First-principles data

Crystal & Symmetry & System & Theory & Remark & Result \\
\hline
intermetallic AuCuSn$_2$ & P-3m1 & - & GGA-PBEsol & - & mean density of states in a window of roughly ±0.2 eV centred on E$_F$ 0.340 states/eV per atom; average Fermi velocity 11.04 10⁵ m/s \\
NbMoSe$_4$ (niobium molybdenum selenide) & Cm & - & LDA & - & mean density of states in a window of roughly ±0.2 eV centred on E$_F$ 0.602 states/eV per atom \\
RuPdSi4 & R-3m & - & GGA-PBEsol & - & mean density of states in a window of roughly ±0.2 eV centred on E$_F$ 0.343 states/eV per atom \\
RhPt & R-3m & (10-10) surface, 4.7 Å film & GGA-PBEsol & - & mean density of states in a window of roughly ±0.2 eV centred on E$_F$ 1.800 states/eV per atom \\
Sn4Ge3 & C2/m & (001) surface, 12.3 Å film & r²SCAN & - & mean density of states in a window of roughly ±0.2 eV centred on E$_F$ 0.402 states/eV per atom \\
intermetallic PdAu$_3$(100) surface & C2/m & 14.1 Å thick & GGA-PBE & - & mean density of states in a window of roughly ±0.2 eV centred on E$_F$ 0.388 states/eV per atom \\
D023 ZrAl3 & I4/mmm & (100) surface, 10.0 Å film & GGA-PBEsol & - & mean density of states in a window of roughly ±0.2 eV centred on E$_F$ 0.411 states/eV per atom \\
L21 Co$_2$MnSi(110) surface & - & 7.9 Å thick & GGA-PBEsol & - & mean density of states in a window of roughly ±0.2 eV centred on E$_F$ 0.697 states/eV per atom; spin polarization near the Fermi level 17.98 %; largest atomic spin magnetic moment 3.248 μ_B \\
Hf2CN & C2/m & (010) surface, 4.9 Å film & GGA-PBE & doubtful & mean density of states in a window of roughly ±0.2 eV centred on E$_F$ 0.467 states/eV per atom \\
SnSb & I-4m2 & (100) surface, 14.9 Å film & GGA-PBEsol & - & mean density of states in a window of roughly ±0.2 eV centred on E$_F$ 0.528 states/eV per atom \\
TaNbC (tantalum niobium carbide) & P3m1 & - & GGA-PBEsol & - & mean density of states in a window of roughly ±0.2 eV centred on E$_F$ 0.304 states/eV per atom; G$_H$ 125.5 GPa; VRH-averaged elastic modulus E 323.6 GPa; C$_{11}$ 466.5 GPa; C$_{12}$ 160.7 GPa; C$_{13}$ 140.6 GPa \\
L12 ScPd$_3$(111) surface & - & 9.1 Å thick & GGA-PBE & - & mean density of states in a window of roughly ±0.2 eV centred on E$_F$ 0.690 states/eV per atom \\
Pt2Rh & P-3m1 & - & GGA-PBEsol & - & mean density of states in a window of roughly ±0.2 eV centred on E$_F$ 1.908 states/eV per atom; average Fermi velocity 3.530 10⁵ m/s \\
NiSi (nickel silicide) & Pmmn & (001)-oriented surface, 9.4 Å thick & GGA-PBEsol & - & mean density of states in a window of roughly ±0.2 eV centred on E$_F$ 0.445 states/eV per atom \\
ZrN (zirconium nitride) & - & (10-10) slab, ~8 Å thick, outermost Zr replaced by Hf & GGA-PBEsol & - & mean density of states in a window of roughly ±0.2 eV centred on E$_F$ 0.377 states/eV per atom \\
Ti$_4$CN(100) surface & I-4m2 & 4.2 Å thick & GGA-PBEsol & - & mean density of states in a window of roughly ±0.2 eV centred on E$_F$ 0.803 states/eV per atom \\
CoNiGe$_2$ (cobalt nickel germanide) & Pmn2$_1$ & (010)-oriented surface, 5.3 Å thick & GGA-PBEsol & - & mean density of states in a window of roughly ±0.2 eV centred on E$_F$ 1.017 states/eV per atom \\
TaHgS$_2$ (tantalum mercury sulfide) & R-3m & (11-20)-oriented surface, 5.0 Å thick & GGA-PBEsol & - & mean density of states in a window of roughly ±0.2 eV centred on E$_F$ 0.263 states/eV per atom \\
L11 NiCu & R-3m & - & revPBE & doubtful & mean density of states in a window of roughly ±0.2 eV centred on E$_F$ 0.897 states/eV per atom \\
intermetallic WMo$_2$ & Fmmm & - & r²SCAN & - & mean density of states in a window of roughly ±0.2 eV centred on E$_F$ 0.486 states/eV per atom; average Fermi velocity 8.172 10⁵ m/s \\
diamond-cubic Ge & Fd-3m & - & GGA-PBE & - & mean density of states in a window of roughly ±0.2 eV centred on E$_F$ 0.011 states/eV per atom \\
Pd$_4$Se (palladium selenide) & P-42$_1$c & - & GGA-PBE & - & mean density of states in a window of roughly ±0.2 eV centred on E$_F$ 0.465 states/eV per atom \\
Pt2GaSb & Pmn21 & - & WC & - & mean density of states in a window of roughly ±0.2 eV centred on E$_F$ 0.257 states/eV per atom \\
C54 TiGe2 & Fddd & (100) surface, 5.0 Å film & GGA-PBEsol & - & mean density of states in a window of roughly ±0.2 eV centred on E$_F$ 0.728 states/eV per atom \\